Calculations on trigonal Ga3 In9 S2 Se9 Te1 in #157 with r2SCAN+D3(BJ) (remark: doubtful: it includes the strain energy of another functional's geometry) yield a formation energy referenced to the P3m1 phases of In₃GaSe₃S and In₃GaSe₃Te of -5.025 meV/atom.